GW (G₀W₀@HSE06) predicts that ZrAs2O6F2 (P-3m1) (+1.2% uniaxial strain along [0001]) has a theoretical lowest direct band-gap energy E_dir of 7.452 eV.
SevenNet-l3i5+D3(BJ) (machine-learned potential) gives CaSbO₃ (R3̄, no. 148) a Voigt–Reuss–Hill shear modulus of 53.26 GPa, a polycrystalline Young's modulus (Hill) of 139.0 GPa, a C11 of 225.5 GPa, a C12 of 111.7 GPa, a C13 of 72.57 GPa and a C33 of 146.1 GPa.
GGA-PBEsol predicts that SrSnO3 (Imma) (+3.6% uniaxial strain along [010], other dimensions held) (remark: doubtful) has a harmonic mean of the directional hole effective masses of 1.698 m_0.
SCAN predicts that Ga₅AlP₂As₄ (Pmm2, no. 25) (+1.8% shear, axes [010] and [001]) has a theoretical lowest direct band-gap energy E_dir of 1.370 eV.
r2SCAN meta-GGA gives Hg₃WN₄ (I4̄2m, no. 121) (under uniaxial strain of -2% in the [001] direction) an E_strained − E_unstrained of 1.239 meV/atom and a longitudinal stress in uniaxial tension (+) or compression (−) of -1.153 GPa.
DFT-LDA predicts that Ti₂Si₂MoC₅ (P3m1, no. 156) (P3m1 chemical order, 12% hetero-pairs) (remark: doubtful: it includes the strain energy of another functional's geometry) has an E_f of 0.1 eV per atom.
PET-OMat-S (machine-learned potential) predicts that MgAgZn₂Te₄ (Ama2, no. 40) (remark: without LO-TO splitting) has a highest optical phonon frequency at Γ of 240 cm-1.
GGA-PBEsol gives Ni₂RuAl₄ (R3m, no. 160) a density of states within about 0.2 eV of the Fermi energy of 0.689 states/eV per atom.
r2SCAN meta-GGA gives Ti3Pd2PtIn3 (P-62m) an a of 7.633 Å, a unit cell dimension c of 3.136 Å, a theoretical density of 9.402 g cm⁻³ and a mean nearest-neighbour (NN) spacing of 2.764 Å.
HSE06 hybrid DFT gives HfFe₄Cu (F4̄3m, no. 216) an E_f of 0.1 eV per atom.
r2SCAN meta-GGA predicts that ordered In₀.₄Ga₀.₆As (Imm2, no. 44) (+3% isotropic strain within the (001) plane) has a maximum first-shell As–neighbour separation r_max of 2.669 Å and a strain perpendicular to the (001) plane of -2.961 %.
GGA-PBEsol gives Ca2Cu2AsSb (Pmma) an atomic volume of 21 A^3/atom.